Computed values

At the LAK level, F at O's lattice site in an m-HfO$_{2}$(010) stack between TiN(001) electrodes, excess O 7.5 nm⁻² (interface #1, 10.0 Å from the electrode's outermost atomic layer, in the monoclinic phase of HfO$_{2}$, CN = 3 (Hf), 9.4×10¹³/cm²) (remark: one site in one model) shows a stable charge state for E$_{F}$ at the electrode Fermi level of 1 e, a Bader electron transfer from the defect to the electrode of 0.36 and a charge state of the F atom by Bader charge partitioning of -0.82 e.
According to HSE06 hybrid DFT, Al on Zr's site in a stack of monoclinic ZrO2(010) between TiN(001) electrodes (10.7 Å from the electrode's outer plane at interface 2, in the monoclinic ZrO2, at a site bonded to 7 O, 9.2×10¹³ per cm²) (remark: one site in one model) has a stable charge state for E$_{F}$ at the electrode Fermi level of -1 e, a Bader electron transfer from the defect to the electrode of -0.38, a d(Al–O), shortest bond of the Al atom of 1.9 Å and a charge state of the Al atom by Bader charge partitioning of 2.59 e.
According to r2SCAN meta-GGA, an O vacancy in an O-enriched stack of amorphous SiO$_{2}$ between Mo(110) electrodes, 1.8 extra O per nm² (amorphous SiO$_{2}$ region, 8.1 Å away from the last atomic plane of the electrode at interface 1, bonded to 2×Si, 8.9×10¹³ cm⁻²) (remark: one site in one model) has a stable charge state for E$_{F}$ at the electrode Fermi level of 0.00 e, a Bader electron transfer from the defect to the electrode of 0.01 and a d$_{min}$(Si–Si) across the vacancy of 2.43 Å.
According to r2SCAN meta-GGA, an O vacancy in a stack of amorphous HfO2 and amorphous SiO2 between TiN(001) electrodes with 1.7 more O per nm² (9.1 Å from the electrode's outer plane at interface 1 (with the amorphous HfO2) and 3.2 Å from the boundary between the oxides, in the amorphous HfO2, at a site bonded to 4 Hf, 8.6×10¹³ per cm²) (remark: one site in one model) has a stable charge state for E$_{F}$ at the electrode Fermi level of 0.00 e, a Bader electron transfer from the defect to the electrode of 0.02 and a d$_{min}$(Hf–Hf) across the vacancy of 3.07 Å.
According to LAK, oxygen vacancy in Mo(110)/a-Al$_{2}$O$_{3}$/Mo(110) stack (amorphous Al$_{2}$O$_{3}$ region, 7.4 Å away from the last atomic plane of the electrode at interface 1, bonded to 3×Al, 8.9×10¹³ cm⁻²) (remark: one site in one model; another charge is nearly as low) has a stable charge state for E$_{F}$ at the electrode Fermi level of 0.00 e.
At the HSE06 hybrid DFT level, V_O in an Mo(110)/m-HfO$_{2}$(010)/Mo(110) stack with 5.6 extra O atoms per nm² (interface #2, 9.5 Å from the electrode's outermost atomic layer, in the monoclinic phase of HfO$_{2}$, CN = 4 (Hf), 9.4×10¹³/cm²) (remark: one site in one model) shows a stable charge state for E$_{F}$ at the electrode Fermi level of 0.00 e, a Bader electron transfer from the defect to the electrode of 0.00 and a d$_{min}$(Hf–Hf) across the vacancy of 3.40 Å.
According to LAK, oxygen vacancy in W(110)/a-HfO$_{2}$/W(110) stack (amorphous HfO$_{2}$ region, 9.6 Å away from the last atomic plane of the electrode at interface 1, bonded to 2×Hf, 8.8×10¹³ cm⁻²) (remark: one site in one model; only metastable here; another charge is nearly as low) has a stable charge state for E$_{F}$ at the electrode Fermi level of 0.00 e and a Bader electron transfer from the defect to the electrode of 0.02.
At the LAK level, H_i in an a-Ta$_{2}$O$_{5}$ stack with TiN(001) electrodes on both sides (distance 5.7 Å to the electrode's outermost atomic plane, interface 1, in the a-Ta$_{2}$O$_{5}$ layer, 8.6×10¹³ cm⁻²) (remark: one site in one model; the oxide holds a little charge at the Fermi level) shows a stable charge state for E$_{F}$ at the electrode Fermi level of -1 e.
At the LAK level, H interstitial in an amorphous SiO$_{2}$ stack sandwiched between TiN(001) electrodes, with 1.7 more O atoms per nm² (distance 8.0 Å to the electrode's outermost atomic plane, interface 1, in the a-SiO$_{2}$ layer, 8.6×10¹³ cm⁻²) (remark: one site in one model) shows a stable charge state for E$_{F}$ at the electrode Fermi level of -1 e, a Bader electron transfer from the defect to the electrode of -0.49 and a charge state of the H atom by Bader charge partitioning of -0.73 e.
At the HSE06 hybrid DFT level, an O vacancy in a sandwich of monoclinic HfO$_{2}$(001) between TaN(001) electrodes (interface #1, 7.6 Å from the electrode's outermost atomic layer, in the monoclinic phase of HfO$_{2}$, CN = 3 (Hf), 7.5×10¹³/cm²) (remark: one site in one model) shows a stable charge state for E$_{F}$ at the electrode Fermi level of 0.00 e and a d$_{min}$(Hf–Hf) across the vacancy of 3.21 Å.
At the LAK level, Al substituting for Si in a stack of amorphous SiO$_{2}$ sandwiched between TaN(001) electrodes, with 4.0 nm⁻² of excess O (amorphous SiO$_{2}$ region, 9.5 Å away from the last atomic plane of the electrode at interface 1, bonded to 4×O, 8.0×10¹³ cm⁻²) (remark: one site in one model; includes another atom's leaving its site) shows a stable charge state for E$_{F}$ at the electrode Fermi level of -1 e, a Bader electron transfer from the defect to the electrode of -0.46 and a charge state of the Al atom by Bader charge partitioning of 2.63 e.
At the r2SCAN meta-GGA level, interstitial O in a stack of orthorhombic Hf0.5Zr0.5O2 between TiN(111) electrodes with 5.6 more O per nm² (7.5 Å from the electrode's outer plane at interface 1, in the orthorhombic Hf0.5Zr0.5O2, 6.3×10¹³ per cm²) (remark: one site in one model; the oxide holds a little charge at the Fermi level) shows a stable charge state for E$_{F}$ at the electrode Fermi level of -2 e.